Simulation summary

According to optB88-vdW, monoclinic SnFBr in C2/m has a volume of 26.8 Å³ per atom.

At the HSE level, orthorhombic Hf2WC2N in Imm2 shows a calculated band gap of 0.00 eV.

According to optB88-vdW, hexagonal ScTa5 in P-62m (at p = 1 GPa) has a density of states within about 0.2 eV of the Fermi level of 1.313 states/eV per atom and an enthalpy relative to the Cm structure of 61.82 meV/atom.

At the HSE level, monoclinic Ca5P8 in C2/m (ε_biax = -1% in the (001) plane) shows a calculated smallest direct gap of 1.901 eV, a hole mass (harmonic mean over directions) of 0.602 m_e, an energy relative to the unstrained cell of 1.912 meV/atom and a mean in-plane stress, positive in tension of -1.286 GPa.